Computed values

With r²SCAN, we obtain for an O atom (bonded to 2 In and 2 Zn; 3.32 Å from the defect) at an O vacancy (charge +2; the missing O was bonded to 1 In and 3 Zn; nearest metals Zn at 2.3 Å, In at 2.4 Å, Zn at 2.8 Å, Zn at 2.9 Å and Zn at 3.0 Å) in amorphous indium-zinc oxide (1:2 In:Zn) (remark: not checked against measurements; a learned potential made the glass; without the cell's charged background, about 0.2 eV higher per unit of positive charge; with the core hole its sign may differ) a ΔE_B(O 1s, initial state) with respect to the pristine-film O average of 0.01 eV and a change in the atom's initial-state O 1s binding energy on introducing the defect of 0.17 eV.

Calculations on gaseous Y(NEtMe)2(OH) (name: bis(ethylmethylamido)(hydroxo)yttrium) with G0W0@ωB97X-D3(BJ)//ωB97X-D3(BJ) (remark: not checked against measurements) yield a binding energy of the occupied level numbered 1 from the HOMO, degenerate sets counted once of 7.6 eV, a binding energy of the occupied level numbered 2 from the HOMO, degenerate sets counted once of 7.8 eV, a binding energy of the occupied level numbered 3 from the HOMO, degenerate sets counted once of 9.9 eV, a binding energy of the occupied level numbered 4 from the HOMO, degenerate sets counted once of 10.3 eV, a binding energy of the occupied level numbered 5 from the HOMO, degenerate sets counted once of 10.8 eV and a binding energy of the occupied level numbered 6 from the HOMO, degenerate sets counted once of 12.0 eV.

Calculations on a stack of α-In2Se3-type In2S3 (fourfold side down), α-In2Se3-type In2S3 (fourfold side up) and α-In2Se3-type In2S3 (fourfold side down) (bottom to top) in AbBcA BaCcB CaAbC stacking (registry given bottom first, anions in caps) with rev-vdW-DF2 (remark: not checked against measurements; this method probably binds layers somewhat too strongly) yield an interlayer binding energy per unit area per interface of 16.19 meV/Å².

With HISS, we obtain for near-interface oxygen vacancy in a-SiO2/a-InGaZnO4 (5.6 Å into the a-SiO2 from interface 2) (remark: one site in one model; the same calculation in HSE06 missed its lab check) a thermodynamic charge-state transition energy (+2/0) measured from the valence band top of amorphous InGaZnO4 of 2.97 eV.

With r2SCAN+rVV10//rev-vdW-DF2, we obtain for H loss from cyclo[C(O)CHCH2CHCHCHCHCH]* to the surface, giving cyclo[C(O)CCH2CHCHCHCHCH]* + H*, on Rh(100) (remark: the same calculation in rev-vdW-DF2 missed its lab check) an E_TS − E_IS, with the adsorbed reactant as initial state of 1.03 eV.

With r²SCAN, we obtain for GaN (F-43m, #216) (sheared along [1-10] on (111), cell otherwise free to relax) a deformation energy (1.4% strain in shear) of 0.6 meV/atom, a deformation energy (3.5% strain in shear) of 3.6 meV/atom, a deformation energy (7% strain in shear) of 14.1 meV/atom, a deformation energy (10.5% strain in shear) of 31.2 meV/atom, a deformation energy (14% strain in shear) of 54.4 meV/atom and a deformation energy (17.5% strain in shear) of 83.1 meV/atom.

Calculations on Ta on Zr's site next to interstitial H in monoclinic ZrO2 (P21/c) (charge +1, spin 1/2, about C1 symmetry, nucleus: Zr with 7 O at 2.05 to 2.28 Å, 3.43 Å from the atom with the most spin) with HSE (remark: hardly checked against measurements for such a metal; this charge is never the stable one; the isotropic part lacks core polarization) yield a ⁹¹Zr anisotropic hyperfine coupling constant b (A∥ = a + 2b) of -0.31 MHz.

With HSE06 on r2SCAN geometries, we obtain for a Ga atom (bonded to 4 O; to 5 O without the defect; 2.19 Å from the defect) at an O vacancy with one H 3.3 Å away (charge -1; as H on metal; the missing O was bonded to 2 Ga and 1 Zn; the metals nearest to the vacant site are Ga at 1.6 Å, In at 2.0 Å, Ga at 2.2 Å, Zn at 3.3 Å and In at 3.7 Å) in amorphous phase of In-Ga-Zn-O with 10:1:1 cation stoichiometry (remark: such values missed their lab check; a learned potential made the glass; it may ionize in a larger cell; metals trap two of the electrons, and in HSE06 such forms are almost never as stable as charge +1; includes a lasting rearrangement of the glass) a C_Q (e²qQ/h) of ⁷¹Ga of -28.1 MHz.